formula; space group; case; method; remark; result
NbN; P63mc; -; DFT-PBEsol; -; "density of states N(E) averaged over approximately EF ± 0.2 eV 0.300 states/eV per atom; mean magnitude of the group velocity on the Fermi surface 3.266 10⁵ m/s"
SnGe₃; R3m; uniaxially strained by -1% along [112̄0]; DFT-PBEsol; -; "density of states N(E) averaged over approximately EF ± 0.2 eV 0.064 states/eV per atom; strain-induced change in total energy 0.721 meV/atom; axial stress under uniaxial loading (tensile positive) -0.882 GPa"
BaCaAl8; Cmmm; -; DFT-PBEsol; -; density of states N(E) averaged over approximately EF ± 0.2 eV 0.269 states/eV per atom
B2 IrAl; -; -; DFT (LDA); doubtful; density of states N(E) averaged over approximately EF ± 0.2 eV 0.231 states/eV per atom
NbAg₃; Pm3̄m; in the unit cell of VAg₃; DFT-r2SCAN; -; "density of states N(E) averaged over approximately EF ± 0.2 eV 2.050 states/eV per atom; mean magnitude of the group velocity on the Fermi surface 1.859 10⁵ m/s"
NbCu₂; P6₄22; at p = 4.5 GPa; DFT-PBEsol; -; density of states N(E) averaged over approximately EF ± 0.2 eV 0.657 states/eV per atom
PbH₂; Fm3̄m; -; SCAN; doubtful; density of states N(E) averaged over approximately EF ± 0.2 eV 0.119 states/eV per atom
Zr₂NiP; P2₁/m; biaxial ε∥ = +2.4%, (001) plane; AM05; -; density of states N(E) averaged over approximately EF ± 0.2 eV 0.805 states/eV per atom
NiPd; R-3m; -; WC; -; "density of states N(E) averaged over approximately EF ± 0.2 eV 1.671 states/eV per atom; mean magnitude of the group velocity on the Fermi surface 2.738 10⁵ m/s; near-EF spin polarization -79.21 %; largest single-site spin moment (m_max) 0.816 μ_B"
Pt2GeSi; Pmc21; on the lattice of Ni2GeSi; RPBE; -; density of states N(E) averaged over approximately EF ± 0.2 eV 0.187 states/eV per atom
Pd₂RuNiGe₂; P6̄m2; at p = 7.5 GPa; RPBE; -; density of states N(E) averaged over approximately EF ± 0.2 eV 0.524 states/eV per atom
BaCuGaP2; I-4m2; +1% uniaxial strain along [100]; DFT-PBEsol; doubtful; "density of states N(E) averaged over approximately EF ± 0.2 eV 0.118 states/eV per atom; axial stress under uniaxial loading (tensile positive) 1.146 GPa"
InGaO₂; P4mm; -; DFT (LDA); -; "density of states N(E) averaged over approximately EF ± 0.2 eV 0.255 states/eV per atom; mean magnitude of the group velocity on the Fermi surface 2.654 10⁵ m/s"
LaRhSi₃; I4mm; -; DFT-PBE; -; "density of states N(E) averaged over approximately EF ± 0.2 eV 0.364 states/eV per atom; free-carrier plasma energy averaged over all directions 4.050 eV; intraband plasma frequency ωp (E ∥ ab) 4.188 eV; free-carrier plasma energy in the c direction 3.759 eV; direction-averaged ρλ 17.34 10⁻¹⁶ Ω m²; resistivity–mean free path product in the basal plane 16.49 10⁻¹⁶ Ω m²"
TiCoCuAl; Pmmm; on the lattice of TiCoPtAl; revPBE; -; "density of states N(E) averaged over approximately EF ± 0.2 eV 0.967 states/eV per atom; mean magnitude of the group velocity on the Fermi surface 2.661 10⁵ m/s; near-EF spin polarization -10.39 %; largest single-site spin moment (m_max) 0.804 μ_B"
Nb4AsP3; C2; -3% biaxial strain in the (001) plane, other dimensions held; DFT (LDA); doubtful; "density of states N(E) averaged over approximately EF ± 0.2 eV 0.093 states/eV per atom; strain-induced change in total energy 50.17 meV/atom"
TaWMo₂As₄; P6̄m2; -; DFT-PBE; -; density of states N(E) averaged over approximately EF ± 0.2 eV 1.054 states/eV per atom
L11 PtCu; -; -; DFT-PBEsol; -; "density of states N(E) averaged over approximately EF ± 0.2 eV 0.423 states/eV per atom; mean magnitude of the group velocity on the Fermi surface 7.412 10⁵ m/s"
TiPBr; -; 2D form, uniaxially strained in-plane by -1.5%, normal to a shortest lattice vector; DFT-PBEsol; -; "density of states N(E) averaged over approximately EF ± 0.2 eV 0.199 states/eV per atom; strain-induced change in total energy 3.167 meV/atom; uniaxial stress (tension positive) -2.437 N/m"
GdGa₃B₃; R3m; -; PW91; doubtful; "density of states N(E) averaged over approximately EF ± 0.2 eV 0.286 states/eV per atom; near-EF spin polarization 46.06 %"
Ti₃Pb₂S₂; R3̄m; -; DFT-PBE; -; density of states N(E) averaged over approximately EF ± 0.2 eV 0.798 states/eV per atom
Zr3CN; R3c; +2.4% biaxial strain in the (0001) plane; DFT-PBEsol; -; density of states N(E) averaged over approximately EF ± 0.2 eV 0.803 states/eV per atom
La₃Ag₃Si₂Ge; P6̄; biaxial ε∥ = +1%, (0001) plane; DFT (LDA); doubtful; density of states N(E) averaged over approximately EF ± 0.2 eV 0.166 states/eV per atom
MgFe₂B₂; I4/mmm; -; DFT-PBEsol; not the ground state; "density of states N(E) averaged over approximately EF ± 0.2 eV 0.459 states/eV per atom; near-EF spin polarization -45.56 %; largest single-site spin moment (m_max) 1.280 μ_B"
AuCu₃Sn₄; P2/m; -; RPBE; -; density of states N(E) averaged over approximately EF ± 0.2 eV 0.355 states/eV per atom
Cu6SnSb; Pmm2; +3% uniaxial strain along [001], other dimensions held; PBE+D3; -; "density of states N(E) averaged over approximately EF ± 0.2 eV 0.220 states/eV per atom; axial stress under uniaxial loading (tensile positive) 4.024 GPa"
Sn₂GeC; P3m1; -; MS2; doubtful; density of states N(E) averaged over approximately EF ± 0.2 eV 0.200 states/eV per atom
TaPtS₄; -; 2D form, strained +4.5% along both in-plane axes; DFT-r2SCAN; -; "density of states N(E) averaged over approximately EF ± 0.2 eV 0.496 states/eV per atom; strain-induced change in total energy 40.05 meV/atom; mean in-plane 2D stress (positive = tensile) 3.600 N/m"
Ir₂PtPdSi₄; Pm; biaxial ε∥ = -3.6%, (001) plane; DFT-PBEsol; -; "density of states N(E) averaged over approximately EF ± 0.2 eV 0.148 states/eV per atom; strain-induced change in total energy 46.68 meV/atom; average in-plane stress (σxx + σyy)/2 (tensile > 0) -15.03 GPa"
NbMoRuCo; Pmmm; biaxial ε∥ = -0.5%, (100) plane; DFT-r2SCAN; -; "density of states N(E) averaged over approximately EF ± 0.2 eV 1.018 states/eV per atom; mean magnitude of the group velocity on the Fermi surface 4.707 10⁵ m/s"
Sr₂RuNbO₆; P4/mmm; -; DFT-PBEsol; -; "density of states N(E) averaged over approximately EF ± 0.2 eV 0.270 states/eV per atom; largest single-site spin moment (m_max) 0.809 μ_B"
Y₆GaAlC₂; P4/mmm; -; DFT-PBE; doubtful; density of states N(E) averaged over approximately EF ± 0.2 eV 0.238 states/eV per atom